isolated neutral H–Sn atom pair, lowest electronic state found, relative to the separate atoms by scalar-relativistic PBE0 (remark: not checked against measurements) => interaction energy (0.25 Å apart) 660.7 eV, interaction energy (0.3 Å apart) 447.8 eV, interaction energy (0.35 Å apart) 310.2 eV, interaction energy (0.4 Å apart) 219.1 eV, interaction energy (0.45 Å apart) 158.2 eV, interaction energy (0.5 Å apart) 116.7 eV
isolated neutral Ca–Re atom pair, lowest electronic state found, relative to the separate atoms by scalar-relativistic LDA (remark: not checked against measurements; lacks spin-orbit coupling, which matters here) => interaction energy (1 Å apart) 134.9 eV, interaction energy (1.1 Å apart) 83.83 eV, interaction energy (1.2 Å apart) 52.42 eV, interaction energy (1.3 Å apart) 32.21 eV, interaction energy (1.4 Å apart) 19.07 eV, interaction energy (1.5 Å apart) 10.82 eV
isolated neutral Cl–Ni atom pair, lowest electronic state found, relative to the separate atoms by scalar-relativistic ωB97M-V (remark: not checked against measurements) => interaction energy (1.8 Å apart) -3.078 eV
an isolated pair of neutral B and Cd atoms, lowest electronic state found, relative to the separate atoms by scalar-relativistic ωB97M-V (remark: not checked against measurements) => interaction energy (0.9 Å apart) 65.45 eV, interaction energy (1 Å apart) 41.82 eV, interaction energy (1.1 Å apart) 27.44 eV, interaction energy (1.2 Å apart) 18.31 eV, interaction energy (1.3 Å apart) 12.31 eV, interaction energy (1.4 Å apart) 8.298 eV